| Formula | Case | Theory | Remark | Peak energy of the proposed reaction pathway with respect to the gaseous reactant [eV] |
|---|---|---|---|---|
| decomposition of O$_3$* to O$_2$* + O* over Ru(0001) in the presence of coadsorbed cyclopentadienyl (Cp) at 1.3 nm⁻² | in-plane cell area 1.59 nm² | RPBE//rev-vdW-DF2 | no saddle, as the path falls straight to the products; a reactant or product has no intact minimum; further bonds break past the saddle | -2.53 |
| dissociation of adsorbed Zn(C$_2$H$_5$)Cl into adsorbed Zn(C$_2$H$_5$) and Cl on Mo(110) | - | optB88-vdW//rev-vdW-DF2 | the same calculation in rev-vdW-DF2 missed its lab check; no saddle, as the path falls straight to the products; a reactant or product has no intact minimum | -1.65 |
| reaction I2* → 2 I* on N-terminated ε-TaN(10-11) | - | RPBE//rev-vdW-DF2 | no saddle, as the path falls straight to the products; a reactant or product has no intact minimum | -1.69 |
| decomposition of adsorbed IrH(CO)$_4$ to adsorbed IrH(CO)$_3$ and adsorbed CO on the Ir(111) surface | - | RPBE//rev-vdW-DF2 | it probably has a faster way to split; no saddle, as the path falls straight to the products; a reactant or product has no intact minimum | -1.66 |